underdense amorphous InGaZnO<sub>4</sub> of density 4.75 g/cm³, Zn atom (bonded to 4 O; 3.65 Å from the defect) at an O vacancy (charge +2; the missing O was bonded to 1 In, 1 Ga and 1 Zn; nearest metals Zn at 2.0 Å, In at 2.3 Å, Ga at 2.9 Å, Zn at 3.2 Å and Ga at 3.3 Å) by LAK on r2SCAN geometries (remark: such values missed their lab check; a learned potential made the glass) -> electric quadrupole interaction constant C_Q(⁶⁷Zn) 42.5 MHz